DFT results

r2SCAN meta-GGA run on amorphous InGaZnO4 generated with a cooling rate of 270 K/ps, O atom (bonded to 1 In, 2 Ga and 1 Zn; to 2 Ga and 1 Zn without the defect; 3.36 Å from the defect) at an O vacancy holding two H (charge 0; as two H on metals; the missing O was bonded to 2 In and 2 Zn; nearest metals Zn at 1.8 Å, Zn at 2.0 Å, In at 2.2 Å, Ga at 3.4 Å and Ga at 3.5 Å) (remark: not checked against measurements; a learned potential made the glass; includes a lasting rearrangement of the glass; with the core hole its sign may differ) finished: initial-state O 1s binding energy relative to the average for oxygen in the defect-free film = 0.58 eV, initial-state O 1s core-level shift (CLS) from the same atom's binding energy in the pristine structure = 0.50 eV
PBEsol ΔSCF on r²SCAN+rVV10 geometries run on hydroxylated m-HfO2(-111) slab with 2.3 singly coordinated and 2.3 bridge-bonded OH groups per nm² of surface, C atom (bonded to 3 H and C) of intact adsorbed HexSH, 0.76 nm⁻² coverage (remark: its lab check passed, but had no case like this) finished: C 1s core ionization energy (relative to the vacuum level of the surface with no adsorbate, calibrated using one experimental peak) = 289.63 eV
r²SCAN-D4//ωB97X-D3(BJ) run on gas-phase dissociative electron attachment e⁻ + Mo(NtBu)Me2 → Mo(NtBu)Me⁻ + CH3 (remark: not checked against measurements) finished: 0 K thermochemical threshold energy = 1.89 eV
r2SCAN meta-GGA run on 4H-carborundum, native carbon interstitial, polytype 4H, defect charge -2, C position with 4-fold Si coordination at 1.89 Å (remark: such values missed their lab check; the frozen core may make Si's shifts 10 to 20% too large) finished: defect-induced change in the 2p binding energy of one silicon atom 3.4 Å from the center of the defect (initial-state model, relative to the perfect crystal) = -0.55 eV
PBE0-D3(BJ)//ωB97X-D3(BJ) run on exchange reaction SiH(CH3)3(g) + Zn(C2H5)2(g) → Si(CH2CH3)(CH3)3(g) + ZnH(C2H5)(g) (remark: not checked against measurements) finished: activation enthalpy at 298 K relative to the separated reactants on the singlet surface = 131.1 kJ mol⁻¹
harmonic transition-state theory on r²SCAN+rVV10//rev-vdW-DF2 run on bond scission in adsorbed SiF2I yielding SiF2* + I* on the Si/Ti-terminated (131) plane of the C54 polymorph of TiSi2 (Miller indices for a < b < c) (remark: the same calculation in rev-vdW-DF2 missed its lab check on barriers) finished: log10 of the forward rate coefficient in s⁻¹ at 200 °C = 12.1, log10 of the forward rate coefficient in s⁻¹ at 300 °C = 12.2, log10 of the forward rate coefficient in s⁻¹ at 400 °C = 12.3, 300 °C reverse rate constant per site at unit coverages, log10(k/s⁻¹) = 6.9
HSE06 hybrid DFT run on 2H-WSe2 [P63/mmc], interstitial Mg, with the pure elements as reservoirs (remark: a lower state may be missing; not checked against measurements) finished: formation energy with the Fermi level at midgap = 1.06 eV, ground-state defect charge for E_F − E_V = E_g/2 = 2 e, formation energy at the VBM for charge state +2 = -0.45 eV, formation energy at the VBM for charge state +1 = 0.62 eV, formation energy at the VBM for charge state 0 = 1.92 eV
r²SCAN-D4//ωB97X-D3(BJ) run on the gas-phase dissociative electron attachment e⁻ + AlH2(CF3) → AlH2⁻ + CF3 (remark: not checked against measurements) finished: 0 K thermochemical threshold energy = 2.16 eV
RPBE//rev-vdW-DF2 run on incoming H atom adsorbed on Mo(321) with 10.8 O per nm² already on the surface, 1.11 nm² of surface per periodic cell (remark: the same calculation in rev-vdW-DF2 missed its lab check on clean surfaces) finished: formation energy relative to H2(g) = -0.57 eV, E_ads − E_ads(clean surface), positive if weaker = 0.12 eV
RPBE//rev-vdW-DF2 run on surface dissociation step CH3CHCH* + * → CH2CHCH* + H* on Al/Ni-terminated NiAl(110) finished: activation energy (E_a) relative to the adsorbed reactant state = 1.43 eV
RPBE ΔSCF on r²SCAN+rVV10 geometries run on Ir(111) slab with a p(2×2) array of O adatoms in threefold fcc positions (¼ monolayer), O atom (bonded to Mo, and to Ir of the surface) of intact adsorbed MoO2Cl2, 0.98 nm⁻² coverage (remark: not checked against measurements; a bond of the surface opens) finished: O 1s core-level shift (CLS) from O bound to Mo in gas-phase MoO2Cl2 after conversion to the vacuum scale by adding the adsorbate-free surface's work function = -2.94 eV
r²SCAN with HSE06 band edges run on CuAu-I Ga0.5Al0.5As, carbon at an interstitial site, ordered alloy (remark: a lower state may be missing) finished: (+/0) donor level above the valence band = 0.43 eV, (+/0) donor level below the conduction band = 1.41 eV
ωB97M-V//ωB97X-D3(BJ) run on gas-phase Cl-loss channel [SiCl(NH2)2]⁺ → [Si(NH2)2]⁺ + Cl (remark: not checked against measurements) finished: ΔE_diss(0 K) = 4.86 eV
RPBE run on interstitial F solute at the [001] Σ5 (310) symmetric tilt grain boundary in L1₂-structured Al3Sc, area per solute atom of 1.06 nm² (remark: not checked against measurements) finished: energy of the solute at its most stable segregation site minus that at an interstitial site in bulk Al3Sc = -1.30 eV
B2GP-PLYP-D3(BJ)//ωB97X-D3(BJ) run on gas-phase dipolar dissociation e⁻ + S2F10 → SF5⁺ + SF5⁻ + e⁻, parent molecule: disulfur decafluoride (remark: not checked against measurements) finished: 0 K thermochemical threshold energy = 7.16 eV
ωB97X-D3(BJ) run on gaseous Rh(SiH3)(CO)⁺, doublet, cation of: carbonyl(silyl)rhodium finished: energy of zero-point vibrations = 0.895 eV, lowest harmonic frequency = 85 cm^-1, highest harmonic frequency = 2333 cm^-1
r2SCAN meta-GGA run on Te-substituted Ge (Fd-3m, dopant site fraction 3.12%, dopant density 1.4×10²¹ cm⁻³), periodically repeated neutral dopants, lattice constants fixed at the undoped r2SCAN values, no SOC, L-point conduction band edge (remark: the same calculation in HSE06 missed its lab check; the sampled k-points may miss some valleys) finished: upward shift of the absorption onset energy (pristine host, same electron density, uniform neutralising background) = 0.769 eV, optical mass of the pristine host at the same free-electron density with compensating jellium = 0.247 m0, bare plasma frequency ω_p of the dopant-free host with equally many electrons in jellium = 3.91 eV
scalar-relativistic CCSD(T) run on isolated neutral Li–Nb atom pair, lowest electronic state found, unrestricted calculation (remark: unlike r2SCAN's) finished: twice the total spin projection (2S_z) at 1.8 Å = 4, twice the total spin projection (2S_z) at 2 Å = 4
ωB97M-V//ωB97X-D3(BJ) run on gaseous RuO2Br2, name: dibromodioxoruthenium finished: E(cation//cation) − E(cation//neutral) = -0.20 eV, anion relaxation energy (E_relaxed − E_neutral geometry) = -0.40 eV
a collision-limit estimate on ωB97M(2)//PBE0-D3(BJ) run on gas-phase reaction ZnCl(OtBu) → ZnCl + OtBu (remark: not checked against measurements) finished: common logarithm of an upper bound on the high-pressure-limit rate constant in s⁻¹ at 200 °C = -21.5, common logarithm of an upper bound on the high-pressure-limit rate constant in s⁻¹ at 300 °C = -14.5, common logarithm of an upper bound on the high-pressure-limit rate constant in s⁻¹ at 400 °C = -9.6
HSE06 hybrid DFT run on a vacancy of Se in free-standing monolayer 1T-ZrSe2 (remark: a shallow level, mostly set by the cell's size; depends on the cell's size; such values missed their lab check) finished: (2+/+) double donor level above the valence band = 0.77 eV, (2+/+) double donor level below the conduction band = 0.44 eV, charge-state transition energy E(+2/+1) on the absolute vacuum scale = -5.41 eV, (+/0) donor level above the valence band = 1.02 eV, (+/0) donor level below the conduction band = 0.19 eV, charge-state transition energy E(+1/0) on the absolute vacuum scale = -5.16 eV
rev-vdW-DF2 run on bimolecular step Ti(N(CH3)2)2Cl2(ad) + AlI2(ad) → Ti(N(CH3)2)2Cl(ad) + AlClI2(ad) on the Al-terminated Al3Ti(110) slab (remark: this method puts whole depositions too far uphill) finished: ΔE_rxn (species adsorbed separately) = 0.04 eV
r²SCAN on HSE06 geometries run on cubic diindium trioxide, titanium dopant on an indium site neighboring an indium vacancy, charge -1, spin 1/2, on the In site with 6 O at a mean 2.18 Å and the In site with 6 O at a mean 2.19 Å, about C1 symmetry, nucleus: In with 6 O at 2.10 to 2.27 Å, 2.27 Å from the atom with the most spin (remark: this charge is never the stable one; the isotropic part lacks core polarization) finished: A_iso(¹¹⁵In) = -122 MHz, axial hyperfine parameter b for indium-115 (with A∥ = a + 2b) = -1.53 MHz
r²SCAN+rVV10 run on m-Hf0.5Zr0.5O2 (111) slab in vacuum (P21/c, 8 cation layers), Hf/Zr/Hf/Zr plane sequence, 4 O replaced per side per 49 Å² cell, with 2 F for every O removed (remark: not checked against measurements) finished: bond length averaged over cation layer 1 counting inward from the surface with the higher vacuum level E_vac = 2.089 angstrom, bond length averaged over cation layer 2 counting inward from the surface with the higher vacuum level E_vac = 2.135 angstrom, bond length averaged over cation layer 3 counting inward from the surface with the higher vacuum level E_vac = 2.134 angstrom, bond length averaged over cation layer 4 counting inward from the surface with the higher vacuum level E_vac = 2.134 angstrom, bond length averaged over cation layer 5 counting inward from the surface with the higher vacuum level E_vac = 2.134 angstrom, bond length averaged over cation layer 6 counting inward from the surface with the higher vacuum level E_vac = 2.134 angstrom